When Zr in place of one Pd atom 3.9 Å below the Pd(100) surface is calculated with rev-vdW-DF2, the Zr height above the topmost atoms of the clean surface is -3.84 Å, the distance of Zr from the ideal lattice position is 0.04 Å, the nearest Zr–Pd separation is 2.75 Å, the Bader effective charge of Zr is 1.69 e and the largest atomic displacement in the host lattice is 0.10 Å.